| compound | space group | system | functional | remark | electron affinity [eV] |
|---|---|---|---|---|---|
| Ag1 Se1 Tl1(001) | No. 62 | Tl-terminated, with Se beneath, from the bulk band edges | HSE06 | - | 3.3 |
| As1 Be1 P1 Sn1(010) | No. 9 | P-terminated, with Be beneath, from the bulk band edges | r²SCAN | - | 4.2 |
| La5 N1 O2 S4(201) | No. 12 | S-terminated, with O beneath, from the bulk band edges | r²SCAN | - | 3.3 |
| Ca2 Cr1 N3(010) | No. 2 | Ca-terminated, with N beneath, from the bulk band edges | r²SCAN | The ionisation energy lies outside the usual range, so it may be wrong | 0.7 |